Simulation summary

SOGGA run on Co₂PtPd (Pmmm), in the Co₂PtCu lattice finished: calculated band gap = 0.00 eV